Computed values

formula & system & functional & largest Cl-Ti-Cl angle [degrees] \\
\hline
gaseous TiEtCl3⁻ & doublet, anion of: trichloro(ethyl)titanium & ωB97X-D3(BJ) & 117 \\